compound & space group & system & theory & remark & result \\
\hline
magnesium germanium diarsenide & I-42d, #122 & start: r²SCAN, carriers: electrons & G0W0 from r²SCAN, with spin-orbit coupling where it matters, averaged at 300 K & - & mean G₀W₀ electron effective mass 0.12 m₀ \\
MgMnTe2 & I-42d & temperature: 300 & Boltzmann equation in r²SCAN & - & average frequency-normalised phonon linewidth at 300 K (Boltzmann transport, r2SCAN) 0.97 %; fractional contribution of intermode tunnelling to κph at T = 300 K from the phonon Boltzmann equation in r2SCAN 1.60 % \\
CdZn4Te5 & I-4m2, #119 & temperature: 300, mass of: Cd, mass: 65.4 & Boltzmann equation in r²SCAN+rVV10, with Cd's mass set to 65.4 & - & wave-like tunneling fraction of the lattice thermal conductivity at 300 K from the Boltzmann transport equation in r2SCAN with the mass of one element altered 1.84 %; four-phonon contribution to the total scattering rate of heat-carrying phonons at 300 K with one element's mass modified (BTE, r2SCAN) 27.4 %; phonon mean free path at 50% cumulative lattice thermal conductivity at 300 K (BTE, r2SCAN, one element's mass changed) 171.6 nm; r2SCAN phonon thermal conductivity in the a direction at 300 K from Boltzmann transport theory with one element's mass artificially altered 9.60 W/m·K; κL along b at 300 K (r2SCAN, phonon BTE, modified mass for one element) 9.60 W/m·K; r²SCAN Boltzmann transport lattice thermal conductivity κ_lat along c at 300 K with an artificial mass for one element 6.31 W/m·K \\
NaCl-type lutetium monobismuthide & - & - & r²SCAN with spin-orbit coupling & - & E_inv (r2SCAN, negative for inverted bands) -0.29 eV \\
BaTe3O7 & P21/c & - & HSE06 with spin-orbit coupling where it matters, over all directions & - & CBM effective mass 2.70 m₀ \\
matlockite-type barium fluoride iodide & P4/nmm, #129 & - & r²SCAN & - & phonon thermal conductivity κph in the direction where it is highest, from the Boltzmann equation with r2SCAN at 300 K 1.93 W/m·K \\
Zn3Te2Se & Imm2, #44 & - & r²SCAN+rVV10 & - & K0 57 GPa \\
CuMnVO4 & Cmcm, #63 & - & r²SCAN+U & - & calculated Kane energy at the minimum direct band gap 0.09 eV; calculated absorption onset relative to the band gap 0.14 eV; birefringence at a wavelength of 589 nm 0.952; index of refraction n for 589 nm light 3.24 \\
YMoB4(041) & Pbam, #55 & - & r²SCAN+rVV10 & - & γ_surf 2.76 J/m2 \\
ZrTaN2 & P4/mmm, #123 & - & r²SCAN & - & mean atomic volume 11.3 A^3/atom \\
MgMnO3 & R-3 & - & HSE06 & - & calculated minimum direct band gap 4.24 eV \\
Sc9Ga3O2 & P-3m1 & - & r²SCAN & the magnetic order is undecided & magnetic moment per atom 0.25 Bohr magnetons per atom \\
Pd2SbTe & P-6m2 & - & r²SCAN+rVV10, from the Fermi surface & - & direction-averaged plasma frequency 5.59 eV \\
In5Se5Br & Pmn21, #31 & - & r²SCAN & - & K0 32 GPa \\
CaLaFeTaO6 & Pc, #7 & - & HSE06 & - & calculated minimum direct band gap 3.06 eV; bandgap calculated with spin–orbit coupling (SOC) 2.89 eV \\
Ga2GeSe & I-42d & - & r²SCAN & - & K0 60 GPa \\